* monoclinic HfO2 (P21/c), Mg on Hf's site next to Nb on Hf's site, charge 0, spin 1/2, about C1 symmetry, nucleus: Hf with 7 O at 2.06 to 2.23 Å, 2.23 Å from the atom with the most spin: DD-PBE0 on HSE06 geometries (remark: this charge is never the stable one; the isotropic part lacks core polarization) Hf-177 isotropic HFCC -16.6 MHz, dipolar ¹⁷⁷Hf hyperfine coupling constant T (A∥ = a$_{iso}$ + 2T) -0.57 MHz